Simulation summary

Formula; Space group; Theory; Magnetization M [μB per atom]
monoclinic CaCuO₇P₂; P2₁/c; r2SCAN meta-GGA; 0.00
monoclinic Li₃Te₆U₂Y; C2/m; r2SCAN+rVV10; 0.00
tetragonal AlFe₂Pt; P4/mmm; r2SCAN meta-GGA; 1.36
monoclinic MnPt₂Te₆; C2/m; r2SCAN+rVV10; 0.36
BaCa2CuF8; P-1; r2SCAN+U; 0.00
Rb3UI2Br6; C2/m; r2SCAN+U; 0.08
monoclinic Ag₃Cl₆F₂Pt; C2/m; r2SCAN meta-GGA; 0.08
Sc2Fe2Ga2C; C2/m; r2SCAN meta-GGA; 0.00
monoclinic Fe₂PtSc₈; C2/m; r2SCAN meta-GGA; 0.00
Y4Co3C5; C2/m; r2SCAN meta-GGA; 0.08
inverse spinel copper(II) gallate; Imma; r2SCAN meta-GGA; 0.00
tetragonal Hf₃Rh₂V; P4/mmm; r2SCAN meta-GGA; 0.00